[DFT (PBEsol)] MoWO6 (P4mm): maximum zone-centre vibrational frequency of the computational cell = 999.1 cm-1
[DFT (PBE)] tetragonal AgPd3 (#139), (100)-oriented surface, 5.8 Å film: electron work function = 4.8 eV